Simulation summary

Within AMSET without the carriers' screening of phonons (r²SCAN's bands fitted to HSE06's, with spin-orbit coupling), In6S7 [P21/m] (temperature: 900, bands: hse06, carriers: holes, doping: 19) is found to have a p-type Seebeck coefficient S (10¹⁹ cm⁻³, 900 K, AMSET) of 331 uV/K, a peak thermoelectric power factor (PF) for holes calculated with AMSET at 900 K of 1.6 μW/(cm K²), a peak thermoelectric power factor (PF) for holes along the most favorable axis calculated with AMSET at 900 K of 2.8 μW/(cm K²), a thermoelectric power factor (PF) anisotropy ratio, best/worst axis, with hole doping optimized for the best axis (AMSET, T = 900 K) of 8.6 and a figure of merit zT at 900 K and optimal hole doping, using an assumed value of κ_l of 0.13.
Within PBE0, SrBrF5 [P21/m] is found to have a calculated energy band gap of 6.18 eV.
MoSe2 [P63/mmc] was studied in G0W0@r²SCAN, where its G0W0 onset of fast impact ionisation for electrons equals 3.8 eV, its one-shot GW band gap adopted for the impact-ionization rate calculation equals 1.06 eV, its fast impact ionisation onset E_onset for holes (G₀W₀) equals 4.0 eV and its G0W0 electron lifetime at 15 eV above the CBM equals 0.54 fs. When MoSe2 (P63/mmc) is measured, the band gap is 1.1 eV (n-type).
Within HSE06, tetragonal Al9LuTl8Cs2Ge10O40 [#81] is found to have a magnetic moment per atom of 0.00 Bohr magnetons per atom.
Within HSE06, orthorhombic BeGeAs2 [#26] is found to have a calculated smallest direct gap of 1.13 eV and a calculated E_g^SOC of 0.56 eV.
Within r2SCAN, trigonal Al3B [#164] is found to have a cell volume per atom of 13.4 Å³ per atom.
beta-LuBO3 was studied in r2SCAN, where its magnetic moment per atom equals 0.00 Bohr magnetons per atom.
A (11-2)-oriented surface of monoclinic InAs2Se6 [#15] was studied in r²SCAN+rVV10, where its E_surf equals 0.19 J/m².